crystal & symmetry & theory & remark & E$_{form}$ [eV atom⁻¹] \\
\hline
cubic perovskite PZO & - & DFT-PBEsol & - & -2.5 \\
BaSrGe$_{2}$O$_{6}$ & P4/mmm & WC & doubtful: it includes the strain energy of another functional's geometry & -2.2 \\
PbPSe$_{3}$ & P2$_{1}$/c & DFT-PBE & - & -0.3 \\
Mn2PtPd & P4/mmm & PET-OMat-S (machine-learned potential) & not the ground state & -0.3 \\